First-principles data

[WC] Pb₂CaS₃ in #164: electron band mass = 0.22 m0
[BEEF-vdW] ordered Rb₀.₅K₀.₅PF₄ in #5: electron band mass = 1.70 m0
[r²SCAN] Na₂SrSnS₄ in #121: electron band mass = 0.39 m0
[vdW-DF] ordered Cs₁.₅K₀.₅AuP in #6: electron band mass = 0.38 m0
[r²SCAN] AuSiAs in #160: electron band mass = 0.18 m0
[HSE] MgAl₂SiO₆ in #148: electron band mass = 0.39 m0
[r2SCAN+D3(BJ)-ATM] ordered Rb₀.₆Na₀.₄I in #71: electron band mass = 0.31 m0
[r²SCAN] LuBiO₂S in #156: electron band mass = 0.55 m0